Calculated properties

According to r²SCAN+rVV10, a neutral vacant N site in CrN3Pr2 [No. 71] (N-rich) has a defect formation enthalpy ΔHf of 0.36 eV.
According to r2SCAN, a neutral vacant Zn site in InPdZn [No. 62] (Zn-rich) has a defect formation enthalpy ΔHf of 0.85 eV.